Simulation summary

In7P5As2 (space group P1), neutral P vacancy (site 1 of 5), 28-atom cell | HSE06 | calculated maximum bandgap in the neighbourhood of the Fermi energy: 0.438 eV | calculated E$_{gap}$ (HOMO-LUMO): 0.000 eV
Pb$_5$Cd$_2$Se$_2$Te$_5$ (space group Cm) | HSE06 | calculated maximum bandgap in the neighbourhood of the Fermi energy: 0.632 eV | calculated E$_{gap}$ (HOMO-LUMO): 0.632 eV
aluminum nitride (space group Fm$\bar{3}$m), palladium at the aluminum position (Pd$_{\mathrm{Al}}$), 1/27 substitution | LDA | calculated maximum bandgap in the neighbourhood of the Fermi energy: 2.349 eV | calculated E$_{gap}$ (HOMO-LUMO): 0.000 eV; vs expt.: undoped AlN (adamantine, P63mc): band gap 6.2 eV (300 K)
Rb$_2$LaBiS$_4$ (space group P2/m) | PBEsol | calculated maximum bandgap in the neighbourhood of the Fermi energy: 1.961 eV | calculated E$_{gap}$ (HOMO-LUMO): 1.961 eV